Computed values

We ran DFT-LDA on a substitutional tantalum impurity at the niobium site (TaNb) in Nb1 S3 Te1 W1 (P3m1) (1 out of 4) (remark: doubtful: it includes the strain energy of another functional's geometry) and found that its substitutional energy is 0.19 eV.
We ran PBE+D3(BJ) on I substituting for Te (site 1 of 6) in BiSb5Te6 (P3m1) (1 in 18) (remark: doubtful) and found that its substitutional energy is -0.06 eV.
We ran GGA-PBEsol on a substitutional germanium impurity at the arsenic site (GeAs) (next to 4 Ga) in ordered In0.5Ga0.5P0.5As0.5 (R3m) (1 out of 8) and found that its substitutional energy is 1.00 eV.
We ran r²SCAN on a substitutional tellurium impurity at the arsenic site (TeAs) in ordered InAs0.5Sb0.5 (P-4m2) (1 out of 8) and found that its substitutional energy is 0.29 eV.
When Pb substituting for Cu in CuBiOTe (P4/nmm) (1 in 8) is calculated with GGA-PBE, the substitutional energy is 0.70 eV.
When a substitutional bismuth impurity at the antimony site (BiSb) (site 2 of 2) in trigonal GeSb4Te7 (1 out of 16) is calculated with MACE-MPA-0 (machine-learned potential) (remark: doubtful: it includes the strain energy of another functional's geometry), the substitutional energy is -0.26 eV.
We ran PET-OMAD-S (machine-learned potential) on a substitutional zirconium impurity at the hafnium site (ZrHf) in ordered Hf0.5Ti0.5Si2 (F222) (1 out of 6) and found that its substitutional energy is -0.10 eV.
When a substitutional germanium impurity at the iron site (GeFe) in Co3 Fe8 Ni1 (Pm-3m) (1 out of 16) is calculated with PET-OMat-S (machine-learned potential), the substitutional energy is -1.35 eV.
We ran PBE+D3(BJ) on a substitutional arsenic impurity at the tellurium site (AsTe) (site 3 of 6) in Bi1 Sb3 Te6 (P1) (1 out of 18) and found that its substitutional energy is 0.72 eV.
We ran GGA-PBEsol on a substitutional aluminum impurity at the silicon site (AlSi) in ordered Sn0.375Si0.125Ge0.5 (P-43m) (1 out of 4) and found that its substitutional energy is -0.14 eV.
When a substitutional gold impurity at the palladium site (AuPd) in Hf1 Pd2 (I4/mmm) (1 out of 18) is calculated with MACE-MPA-0 (machine-learned potential), the substitutional energy is -0.01 eV.
When a substitutional nitrogen impurity at the sulfur site (N_S) in S4 V5 (I4/m) (1 out of 12) is calculated with r²SCAN, the substitutional energy is 1.10 eV.
When a substitutional tin impurity at the antimony site (SnSb) in As2 In3 Sb1 (I-4m2) (1 out of 5) is calculated with GGA-PBEsol, the substitutional energy is 0.81 eV.
When Br substituting for Te (site 4 of 4) in Mo4SSe3Te4 (P3m1) (1 in 12) is calculated with DFT-LDA (remark: doubtful: it includes the strain energy of another functional's geometry), the substitutional energy is 0.17 eV.
We ran r2SCAN+rVV10 on a substitutional lead impurity at the antimony site (PbSb) in trigonal Ge2Sb2Te5 (1 out of 8) (remark: doubtful) and found that its substitutional energy is -0.63 eV.
We ran PBE+D3(BJ) on a substitutional chlorine impurity at the selenium site (ClSe) in 2H-WSe2 (P63/mmc) (1 out of 16) (remark: doubtful: the cell may not be fully relaxed) and found that its substitutional energy is 1.02 eV.
We ran GGA-PBE on a substitutional tantalum impurity at the titanium site (TaTi) in ordered Hf0.25Zr0.25Ti0.5Si2 (Cm) (1 out of 4) and found that its substitutional energy is 0.86 eV.
When Sn substituting for In in ScInAlN3 (P3m1) (1 in 4) is calculated with r²SCAN (remark: doubtful: it includes the strain energy of another functional's geometry), the substitutional energy is 1.48 eV.
We ran SCAN on a substitutional germanium impurity at the phosphorus site (GeP) in Na1 P1 Sn1 (Cmc21) ((10-10) biaxial strain ε∥ = +1% (ordered-cell indexing), 1 of 8 sublattice sites) (remark: doubtful: it includes the strain energy of another functional's geometry) and found that its substitutional energy is 1.35 eV.
We ran r²SCAN on a substitutional antimony impurity at the bismuth site (SbBi) in Bi1 Li2 Mg1 (P4/mmm) (1 out of 8) and found that its substitutional energy is -0.34 eV.
When a substitutional zinc impurity at the indium site (ZnIn) in ordered In0.5Ga0.5Te (R-3m) (1 out of 7) is calculated with GGA-PBEsol, the substitutional energy is 0.19 eV.
We ran GGA-PBE on a substitutional titanium impurity at the scandium site (TiSc) (site 1 of 2) in In1 N3 Sc2 (P-3m1) (1 out of 12) (remark: doubtful) and found that its substitutional energy is 0.65 eV.
When Cd substituting for In (site 3 of 3) in InGaP2 (P3m1) (1 in 9) is calculated with DFT-LDA (remark: doubtful: it includes the strain energy of another functional's geometry), the substitutional energy is 0.96 eV.
We ran GGA-PBE on Sn substituting for Ga (site 2 of 2) in Ga2AlP3 (P3m1) (1 in 8) (remark: doubtful) and found that its substitutional energy is 1.72 eV.
We ran PET-OMAD-S (machine-learned potential) on a substitutional zirconium impurity at the hafnium site (ZrHf) (site 2 of 3) in ordered Hf0.5Ti0.5N (P3m1) (1 out of 12) and found that its substitutional energy is -0.04 eV.
We ran DFT-LDA on a substitutional hafnium impurity at the zirconium site (HfZr) in cubic ZrN (1 out of 16) (remark: doubtful: it includes the strain energy of another functional's geometry) and found that its substitutional energy is -0.01 eV.
When a substitutional silicon impurity at the phosphorus site (SiP) in monoclinic CsH2PO4 (P21/m) (1 out of 4) is calculated with PBE+D3 (remark: doubtful: it includes the strain energy of another functional's geometry), the substitutional energy is 0.98 eV.
We ran MACE-MPA-0 (machine-learned potential) on As substituting for Te in Cd2SeTe (P3m1) (1 in 9) and found that its substitutional energy is 0.89 eV.
We ran PET-OMat-S (machine-learned potential) on a substitutional sodium impurity at the strontium site (NaSr) in Al4 Sr1 (I4/mmm) (1 out of 5) and found that its substitutional energy is 1.47 eV.
We ran PBE+D3(BJ) on a substitutional chlorine impurity at the sulfur site (ClS) (next to 1 Mo and 2 Ti) in Mo2 S8 Ta1 Ti1 (Pmm2) (1 out of 32) and found that its substitutional energy is -0.88 eV.
When a substitutional antimony impurity at the tellurium site (SbTe) (site 2 of 4) in Ga3 In3 Se2 Te4 (Cm) (1 out of 12) is calculated with PET-OMAD-S+D3(BJ) (machine-learned potential), the substitutional energy is 0.78 eV.
When a substitutional platinum impurity at the nickel site (PtNi) (next to 4 Ni) in Cr23C6-type Ni23B6 (1 out of 23) is calculated with PET-OMat-S (machine-learned potential), the substitutional energy is -0.34 eV.